r2SCAN with HSE06 band edges run on ordered ZnSe₀.₂₅S₀.₇₅ (P-43m), C substituting for Se, chemically ordered alloy, elemental reservoirs (Δμi = 0 for all species) (remark: not checked against measurements) finished: energy of defect formation with the Fermi level at the gap centre = 5.41 eV, thermodynamically stable charge state at EF = E_VBM + Eg/2 = -1 e
r2SCAN+rVV10 run on 5-layer stack of InSe in AbbA CaaC AbbA BccB CaaC stacking, stacking notation starts at the bottom, capitals mark anions (remark: not checked against measurements) finished: average electrostatic potential at the atoms of layer 5 relative to those of layer 4 (layers numbered from the bottom) = -15.6 mV, Δne transferred upwards from layer 4 to layer 5 = 0.42 ×10¹² cm⁻²
rev-vdW-DF2 run on H-covered diamond(111) with one H per top C site, ordered monolayer of the alkene C10H20 (C-H* + R-CH=CH2 → C-CH2CH2R*, R = octyl), 4.56 × 10¹⁴ molecules/cm², 1 per cell (remark: this kind of calculation missed its lab check; such changes were mostly too negative) finished: WF shift vs. uncoated substrate (flat-band vacuum-level step) = -0.44 eV
PBEsol ΔSCF on r2SCAN+rVV10 geometries run on uncovered (111) face of CoSi₂ with a terminal silicon–cobalt–silicon trilayer, C atom (bonded to 3 H and C; one of 3 alike) of intact adsorbed tBuOH, surface concentration Γ = 0.91 nm⁻² (remark: not checked against measurements; the hole is probably overscreened in this small cell) finished: core-level C 1s binding-energy shift (relative to C bonded to 3 H and C in gaseous tBuOH, after adding the adsorbate-free surface's work function) = -0.20 eV
r2SCAN+rVV10 on rescaled rev-vdW-DF2 geometries run on CuAl₂(001) (θ phase, Al termination) with Ir on one top-plane Al site, Ir shifts off the site during geometry optimization (remark: the same calculation in rev-vdW-DF2 missed its lab check on pure metals; run without spin, though it may be magnetic) finished: Ir_Al defect formation energy with chemical potentials from solid Ir and solid Al = -0.69 eV, E_segr from a like site at 4.7 Å depth to this site (negative if exothermic) = 0.05 eV
RPBE//rev-vdW-DF2 run on Ir(MeCp)(cod) adsorbed on Ir(111) precovered with 3.7 NH per nm², 1.61 nm² cell, cod: 1,5-cyclooctadiene (remark: the same calculation in rev-vdW-DF2 missed its lab check on clean surfaces; the layer has a lower arrangement that the search missed; the search may have missed a lower arrangement of the layer) finished: adsorption energy, with more negative values meaning stronger binding = 0.35 eV
PBEsol ΔSCF on r2SCAN+rVV10 geometries run on clean Ge(100)-p(2×2) with buckled dimers, C atom (bonded to 3 H and N; one of 8 alike) of intact adsorbed Ti(NMe2)4, surface concentration Γ = 0.78 nm⁻² (remark: its lab check passed, but had no case like this) finished: binding energy Eb of the carbon 1s level with respect to the vacuum level of the surface without adsorbates (calibrated to one measured line) = 290.61 eV
HSE06 on r2SCAN geometries run on amorphous InGaZnO_x (In/Ga/Zn molar ratio 2/1/3), O atom (bonded to 1 In, 1 Ga and 1 Zn; 2.89 Å from the defect) at an O vacancy holding one H (charge -1; as H on metal; the missing O was bonded to 2 In, 1 Ga and 1 Zn; nearest metals In at 1.8 Å, In at 2.2 Å, Ga at 2.4 Å, Zn at 2.8 Å and Zn at 3.4 Å) (remark: such values missed their lab check; a learned potential made the glass; it may ionize in a larger cell; metals trap two of the electrons, and in HSE06 such forms are almost never as stable as charge +1; includes a lasting rearrangement of the glass) finished: ¹⁷O NMR quadrupolar coupling parameter C_Q = -2.36 MHz
DFT-r2SCAN run on amorphous InGaZnO_x (In/Ga/Zn molar ratio 1/4/1), Ga atom (bonded to 4 O; 2.69 Å from the defect) at an O vacancy holding one H (charge -1; as H on metal; the missing O was bonded to 2 Ga and 1 Zn; nearest metals Ga at 1.5 Å, Ga at 1.5 Å, Zn at 2.1 Å, Zn at 3.5 Å and Zn at 3.6 Å) (remark: not checked against measurements; a learned potential made the glass; metals trap two of the electrons, and in HSE06 such forms are almost never as stable as charge +1; without the cell's charged background, about 0.2 eV higher per unit of positive charge; with the core hole its sign may differ) finished: Ga 1s binding energy shift without final-state effects, relative to the Ga average in the defect-free film = 0.03 eV, change in the atom's initial-state Ga 1s binding energy on introducing the defect = -0.03 eV
optB88-vdW//rev-vdW-DF2 run on Si2H6 adsorbed on Si-terminated NbSi2(10-12) precovered with 3.9 N(CH3)2 per nm², 1.53 nm² cell (remark: the same calculation in rev-vdW-DF2 missed its lab check on clean surfaces; the layer rearranges into a higher form than its reference, and a lower one may exist; an adsorbed state may be short-lived; it may split as it lands) finished: change in adsorbate binding energy from the clean surface (positive = weakened, negative = strengthened) = 0.59 eV
PBEsol on HSE06 geometries run on 2H-AlN, Ca–Zn defect pair (Ca_Al–Zn_Al), charge +1, spin 3/2, about Cs symmetry, nucleus: Al with 4 N at 1.86 to 1.89 Å, 3.97 Å from the atom with the most spin, mean of 2 alike (remark: a state with opposed spins is lower; the ground state is unsure) finished: ²⁷Al quadrupolar coupling constant = -3.04 MHz, N↑ − N↓ in the atom's Voronoi cell = 0.002 electrons
r2SCAN-D4/SMD//B3LYP-D4 run on Ta-O scission by HO₂⁻(aq) (no O-O scission in the anion, Ta₂O₅ modeled as the cluster TaO(OH)₂-OTaO(OH)₂), 3 additional explicit waters, etchant concentration 1 mol/L, via initial coordination of the entering group to the metal (remark: this method missed its lab check; in ωB97M-V/SMD it lies below a neighboring minimum, so is no barrier from that side; includes the metal's uptake of water; the metal may hold too few waters; forms with a further bridge, which can be much lower, were left out) finished: relative Gibbs energy of the third transition state (hydrogen transfer, 25 °C, separated reactants = 0) = -166.9 kJ/mol
DD-PBE0 on HSE06 geometries run on monoclinic HfO2 (P21/c), C on O's site next to Nb on Hf's site, charge +2, spin 1/2, on the O site with 3 Hf at a mean 2.08 Å, about C1 symmetry, nucleus: Hf with 7 O at 2.04 to 2.29 Å, 3.06 Å from the atom with the most spin (remark: hardly checked against measurements for such a metal; the isotropic part lacks core polarization) finished: isotropic hyperfine coupling constant of ¹⁷⁷Hf = 16.2 MHz, dipolar ¹⁷⁷Hf hyperfine coupling constant T (A∥ = a_iso + 2T) = 1.10 MHz
DFT-HSE06 run on interstitial-type O defect near the boundary of non-crystalline Al₂O₃ on non-crystalline InGa₃Zn₂O₈, amorphous InGa₃Zn₂O₈ layer, 0.2 Å away from interface 1, bonded to 1 oxygen when the charge is +2, and to 2 gallium and 2 zinc when it is -2 (remark: one site in one model; includes a wider rearrangement of the stack; this method missed its lab check; includes rebonding) finished: vertical transition level relative to the a-InGa₃Zn₂O₈ valence band maximum, q = +2 → +1 = 3.19 eV, E(q = +1, geometry of q = +2) − E(q = +1, relaxed geometry) = 2.03 eV, ΔQ (+2/+1) = 16.6 amu^½ Å
RPBE//rev-vdW-DF2 run on reaction HfHCpCl2* → HfHCpCl* + Cl* on Hf/N-terminated HfN(100) (remark: this method puts whole depositions too far uphill) finished: energy of reaction with all species adsorbed separately = -0.07 eV
DFT-HSE06 run on C on O's site with added H near the interface of amorphous SiO2 on amorphous InGaZnO4 (model 2), 6.6 Å into the amorphous InGaZnO4 from interface 1 (remark: one site in one model; includes a wider rearrangement of the stack; an unsure charge correction; not checked against measurements) finished: detachment energy of hydrogen as a free atom when the Fermi level lies at the conduction band edge of amorphous InGaZnO₄ = 3.06 eV